According to GGA-PBEsol, ordered Ni<sub>3</sub>In<sub>0.5</sub>Al<sub>0.5</sub> (P4/mmm, No. 123) has a calculated bandgap energy of 0.0 eV. According to HSE12, the (110) surface plane of I1 K2 O6 Y1 (Fm-3m, No. 225) (d<sub>slab</sub> = 8.7 Å) has a calculated bandgap energy of 3.6 eV.